Computed values

Calculations on CuPt5 (P-62m, no. 189) with DFT-PBEsol yield an elastic constant C33 of 374.3 GPa, an elastic constant C44 of 44.63 GPa, a Poisson's ratio (Hill average) of 0.383, a longitudinal speed of sound in a polycrystal of 4.223 km/s, a transverse speed of sound in a polycrystal of 1.840 km/s and an elastic Debye temperature of 253.1 K. With DFT (LDA), we obtain for RbLiZnTe2 (I-4m2) (on the lattice of KLiZnTe2) an elastic constant C33 of 55.17 GPa, an elastic constant C44 of 18.09 GPa, a Poisson's ratio (Hill average) of 0.274, a longitudinal speed of sound in a polycrystal of 3.414 km/s, a transverse speed of sound in a polycrystal of 1.904 km/s and an elastic Debye temperature of 213.4 K. Calculations on ScSiTe3 (P-31m, no. 162) with HSE06+D3 yield an elastic constant C33 of 17.99 GPa, an elastic constant C44 of 5.73 GPa and a Poisson's ratio (Hill average) of 0.221. With DFT-r2SCAN, we obtain for Pd2SbTe3 (P-3m1, no. 164) an elastic constant C33 of 75.12 GPa, an elastic constant C44 of 29.91 GPa, a Poisson's ratio (Hill average) of 0.306, a longitudinal speed of sound in a polycrystal of 3.424 km/s, a transverse speed of sound in a polycrystal of 1.809 km/s and an elastic Debye temperature of 206.9 K. Calculations on ZrSe2 (P63mc) with HSE06+D3(BJ) yield an elastic constant C33 of 57.20 GPa, an elastic constant C44 of 12.17 GPa and a Poisson's ratio (Hill average) of 0.244. Calculations on Ga2RuZr6 (P-62m, no. 189) with DFT-r2SCAN yield an elastic constant C33 of 165.2 GPa, an elastic constant C44 of 59.12 GPa, a Poisson's ratio (Hill average) of 0.301, a longitudinal speed of sound in a polycrystal of 5.079 km/s, a transverse speed of sound in a polycrystal of 2.709 km/s and an elastic Debye temperature of 330.4 K. With DFT-PBEsol, we obtain for PPbPd5 (P4/mmm, no. 123) an elastic constant C33 of 240.3 GPa, an elastic constant C44 of 35.97 GPa, a Poisson's ratio (Hill average) of 0.372, a longitudinal speed of sound in a polycrystal of 4.472 km/s, a transverse speed of sound in a polycrystal of 2.016 km/s and an elastic Debye temperature of 270.1 K. Calculations on Ti2VMo2 (R-3m) with DFT-PBEsol yield an elastic constant C33 of 278.6 GPa, an elastic constant C44 of 64.51 GPa, a Poisson's ratio (Hill average) of 0.367, a longitudinal speed of sound in a polycrystal of 5.829 km/s, a transverse speed of sound in a polycrystal of 2.668 km/s and an elastic Debye temperature of 363.2 K. Calculations on HfTaGe (I4/mmm) with DFT-HSE06 yield an elastic constant C33 of 328.8 GPa, an elastic constant C44 of 90.12 GPa and a Poisson's ratio (Hill average) of 0.297. Calculations on Zr4NbC4 (I4/m) with DFT-PBEsol yield an elastic constant C33 of 404.0 GPa, an elastic constant C44 of 111.6 GPa, a Poisson's ratio (Hill average) of 0.230, a longitudinal speed of sound in a polycrystal of 7.509 km/s, a transverse speed of sound in a polycrystal of 4.445 km/s and an elastic Debye temperature of 612.3 K. With DFT-PBEsol, we obtain for AgAlCuInTe4 (I-4, no. 82) an elastic constant C33 of 67.53 GPa, an elastic constant C44 of 26.11 GPa, a Poisson's ratio (Hill average) of 0.334, a longitudinal speed of sound in a polycrystal of 3.652 km/s, a transverse speed of sound in a polycrystal of 1.822 km/s and an elastic Debye temperature of 196.7 K. With DFT-PBEsol, we obtain for Al5Ni2Ta (I4/mmm, no. 139) (P = 6 GPa) an elastic constant C33 of 265.8 GPa, an elastic constant C44 of 125.9 GPa, a Poisson's ratio (Hill average) of 0.257, a longitudinal speed of sound in a polycrystal of 6.742 km/s, a transverse speed of sound in a polycrystal of 3.857 km/s and an elastic Debye temperature of 539.9 K. With DFT-HSE06, we obtain for LaLuNi4Ga2 (P-6m2) an elastic constant C33 of 126.3 GPa, an elastic constant C44 of 25.17 GPa, a Poisson's ratio (Hill average) of 0.330, a longitudinal speed of sound in a polycrystal of 4.136 km/s, a transverse speed of sound in a polycrystal of 2.086 km/s and an elastic Debye temperature of 271.5 K. Calculations on Al2C2Cr3Zr (P3m1, no. 156) with DFT-PBEsol yield an elastic constant C33 of 312.3 GPa, an elastic constant C44 of 133.9 GPa, a Poisson's ratio (Hill average) of 0.216, a longitudinal speed of sound in a polycrystal of 7.768 km/s, a transverse speed of sound in a polycrystal of 4.672 km/s and an elastic Debye temperature of 668.5 K. Calculations on AgBiCu2Se4 (I-42m, no. 121) with DFT-r2SCAN yield an elastic constant C33 of 73.67 GPa, an elastic constant C44 of 15.93 GPa, a Poisson's ratio (Hill average) of 0.394, a longitudinal speed of sound in a polycrystal of 3.483 km/s, a transverse speed of sound in a polycrystal of 1.459 km/s and an elastic Debye temperature of 168.1 K. Calculations on Ag6Co (R-3, no. 148) with DFT-PBEsol yield an elastic constant C33 of 203.3 GPa, an elastic constant C44 of 32.80 GPa, a largest spin moment on one atom of 1.760 μB, a Poisson's ratio (Hill average) of 0.360, a longitudinal speed of sound in a polycrystal of 4.113 km/s and a transverse speed of sound in a polycrystal of 1.923 km/s. Calculations on Al4FeGa2Sc2 (I4/mmm, no. 139) (using the Sc2FeAl4Si2 cell parameters) with DFT-HSE06 yield an elastic constant C33 of 221.3 GPa, an elastic constant C44 of 40.65 GPa, a Poisson's ratio (Hill average) of 0.276, a longitudinal speed of sound in a polycrystal of 6.614 km/s, a transverse speed of sound in a polycrystal of 3.676 km/s and an elastic Debye temperature of 479.5 K. Calculations on CuMo8 (I4/mmm, no. 139) with DFT-r2SCAN yield an elastic constant C33 of 427.4 GPa, an elastic constant C44 of 85.45 GPa, a Poisson's ratio (Hill average) of 0.349, a longitudinal speed of sound in a polycrystal of 6.011 km/s, a transverse speed of sound in a polycrystal of 2.896 km/s and an elastic Debye temperature of 390.5 K. Calculations on Se4SnZn2 (I-42m, no. 121) with DFT-r2SCAN yield an elastic constant C33 of 60.41 GPa, an elastic constant C44 of 32.00 GPa, a Poisson's ratio (Hill average) of 0.250, a longitudinal speed of sound in a polycrystal of 3.591 km/s, a transverse speed of sound in a polycrystal of 2.072 km/s and an elastic Debye temperature of 232.2 K. With DFT-HSE06, we obtain for ordered Mg0.25Zn0.75Ni (P4/mmm, no. 123) (using the MgPd4Zn3 cell parameters) an elastic constant C33 of 80.51 GPa, an elastic constant C44 of 46.19 GPa, a Poisson's ratio (Hill average) of 0.203, a longitudinal speed of sound in a polycrystal of 3.975 km/s, a transverse speed of sound in a polycrystal of 2.426 km/s and an elastic Debye temperature of 327.1 K. Calculations on CdSSe5Zn5 (P3m1, no. 156) with DFT-PBEsol yield an elastic constant C33 of 121.9 GPa, an elastic constant C44 of 21.34 GPa, a Poisson's ratio (Hill average) of 0.324, a longitudinal speed of sound in a polycrystal of 4.329 km/s, a transverse speed of sound in a polycrystal of 2.210 km/s and an elastic Debye temperature of 260.3 K. With DFT-PBEsol, we obtain for AsLaPt5 (P4/mmm, no. 123) an elastic constant C33 of 256.0 GPa, an elastic constant C44 of 34.82 GPa, a Poisson's ratio (Hill average) of 0.395, a longitudinal speed of sound in a polycrystal of 3.830 km/s, a transverse speed of sound in a polycrystal of 1.599 km/s and an elastic Debye temperature of 207.3 K. Calculations on Cu2InO4Sc (R-3m, no. 166) with DFT-HSE06 yield an elastic constant C33 of 365.1 GPa, an elastic constant C44 of 20.13 GPa, a Poisson's ratio (Hill average) of 0.356, a longitudinal speed of sound in a polycrystal of 6.080 km/s, a transverse speed of sound in a polycrystal of 2.878 km/s and an elastic Debye temperature of 407.4 K. Calculations on CaCoGe (P4/nmm, no. 129) with HSE12s yield an elastic constant C33 of 61.03 GPa, an elastic constant C44 of 39.33 GPa, a Poisson's ratio (Hill average) of 0.189, a longitudinal speed of sound in a polycrystal of 4.950 km/s, a transverse speed of sound in a polycrystal of 3.065 km/s and an elastic Debye temperature of 377.9 K.